DFT results

Ca2Mn2P2N (space group No. 12), (010) face, slab thickness = 3.7 Å by r2SCAN → work function 3.84 eV
PbBrI (space group No. 189) by LDA → hole mass (harmonic mean over directions) 0.660 m_e
InAl3P3As (space group Cm), (010) surface, 6.0 Å film by HSE06 → mean distance to the nearest neighbour 2.372 Å, distance between the film's outermost nuclei 4.494 Å, shortest distance between two atoms 2.313 Å
Sn7Ge9 (space group No. 156), neutral Ge vacancy (V_Ge) (site 2 of 9), in the germanium-rich limit, using a cell of 48 atoms by PET-OMat-S (machine-learned potential) → formation energy 1.51 eV